First-principles data

Crystal, Symmetry, Method, Theoretical band gap [eV]
Ti2SiO6, P-1, r2SCAN meta-GGA, 3.0